Calculated properties

Calculations on MoAs2O7 (P21/c) with r2SCAN+U+rVV10 yield an effective hole mass parallel to b of 1.3 m_e and a m* of holes at 16° from the normal to (001) of 24 m_e.
Calculations on Na2AgBr2Cl (I4/mmm) with r2SCAN+rVV10 yield a m_h (∥ ab) of 1.4 m_e and a hole effective mass along the c axis of 1.6 m_e.
With DFT-r2SCAN, we obtain for CsV2SbO8 (P-3) a m_h (∥ ab) of 7.8 m_e and a hole effective mass along the c axis of 6.1 m_e.
With r2SCAN+U, we obtain for LiCrF4 (P21/c) a hole effective mass at 3 degrees from the crystallographic a direction of 6.6 m_e.
Calculations on HoInSe2 (R-3m) with r2SCAN+rVV10 yield a m_h (∥ ab) of 0.40 m_e and a hole effective mass along the c axis of 0.12 m_e.
Calculations on Nb2TeO8 (C2/m) with DFT-r2SCAN yield a hole effective mass at 2 degrees from the crystallographic a direction of 3.5 m_e, an effective hole mass parallel to b of 4.8 m_e and a m* of holes at 2° from the normal to (001) of 17 m_e.
Calculations on NaCaLaCl6 (P-31c) with r2SCAN+rVV10 yield a m_h (∥ ab) of 7.4 m_e and a hole effective mass along the c axis of 1.2 m_e.
With DFT-r2SCAN, we obtain for SrPtF6 (R-3) a m_h (∥ ab) of 10 m_e and a hole effective mass along the c axis of 7.8 m_e.
With DFT-r2SCAN, we obtain for TlSO3Cl (R-3m) a m_h (∥ ab) of 5.1 m_e.
With DFT-r2SCAN, we obtain for CdSeO4 (Pmn21) an effective hole mass parallel to b of 2.7 m_e, a m_h* (∥ a) of 6.5 m_e and a hole effective mass along the c axis of 8.3 m_e.
With r2SCAN+rVV10, we obtain for CsKPb2As2 (P3m1) a m_h (∥ ab) of 0.56 m_e and a hole effective mass along the c axis of 0.33 m_e.
Calculations on CsRbTlF3 (P21/m) with DFT-r2SCAN yield an effective hole mass parallel to b of 0.97 m_e, a hole effective mass at 5 degrees from the crystallographic a direction of 5.8 m_e and a m* of holes at 5° from the normal to (001) of 24 m_e.